Computed values

GaN (gallium nitride), Ge_Ga–Cd_Ga, charge +1, spin 1/2, about C1 symmetry, nucleus: Ge with 4 N at 1.83 to 1.89 Å, part of the defect, 3.92 Å from the atom with the most spin by HSE06 hybrid DFT (remark: the isotropic part lacks core polarization) => smallest-magnitude principal value of the ⁷³Ge hyperfine tensor 0.77 MHz, ⁷³Ge A-tensor principal component (second largest in magnitude) 0.85 MHz, largest-magnitude principal value of the ⁷³Ge hyperfine tensor 0.89 MHz
alpha-quartz germanium dioxide [P3_121], P_Ge–Hf_Ge, charge 0, spin 1/2, about C1 symmetry, nucleus: Ge with 3 O at 1.77 to 1.79 Å, with the most spin by HSE06 hybrid DFT (remark: this charge is never the stable one; the isotropic part lacks core polarization) => smallest-magnitude principal value of the ⁷³Ge hyperfine tensor -813 MHz, ⁷³Ge A-tensor principal component (second largest in magnitude) -814 MHz, largest-magnitude principal value of the ⁷³Ge hyperfine tensor -873 MHz